| formula | system | theory | remark | result |
|---|---|---|---|---|
| bare TiSi₂(001) in the C54 phase | reaction C2H5O* + H2 → EtOH + H* at a full inhibitor layer of ethanol (bound by EtOH → C2H5O* + H*; 5.1 per nm²), 1.57 nm² of surface per supercell | r2SCAN+rVV10 | this method missed its lab check on layers' densities and losses; other bonds change too; the reference surface relaxed to a lower form; the slab has a lower form; the surface rearranged as it relaxed | ΔE, separated reactants → adsorbed products 0.35 eV; energy of the separated products relative to the separated reactants 1.56 eV; byproduct desorption energy, E_des 1.21 eV |
| amorphous HfO₂ with 6.7 OH per 100 Å² of surface | reaction O-H* + Y(MeCp)3 → O-Y(MeCp)2* + MeCpH (Y(MeCp)3 = tris(methylcyclopentadienyl)yttrium) at a full inhibitor layer of butanethiol (bound by BuSH + OH* → C4H9S* + H2O; 3.3 per nm²), less one molecule per cell,, 1.19 nm² of surface per supercell | r2SCAN+rVV10 | not checked against measurements; one patch of a glass that a learned potential made | ΔE, separated reactants → adsorbed products -1.17 eV |
| Si(100)-(2×1) with one Si–NH₂ and one Si–H per dimer and all Si–NH₂ sites along the same edge of the row | reaction [C4H9S]* + HfCl4 → Cl* + [C4H9S]HfCl3 at a full inhibitor layer of butanethiol (bound by BuSH + NH2* → C4H9S* + NH3; 3.4 per nm²), less one molecule per cell,, 1.18 nm² of surface per supercell | HSE06-D3(BJ)//r2SCAN+rVV10 | not checked against measurements | ΔE, separated reactants → adsorbed products -0.89 eV |
| clean TiN(100) | reaction [C4H9S]* + MoO2Cl2 → Cl* + [C4H9S]MoO2Cl at a full inhibitor layer of butanethiol (bound by BuSH → C4H9S* + ½ H2; 5.6 per nm²), 1.78 nm² of surface per supercell | optB88-vdW//r2SCAN+rVV10 | not checked against measurements; other bonds change too; the reference layer relaxed to a lower form | energy of the separated products relative to the separated reactants 1.25 eV |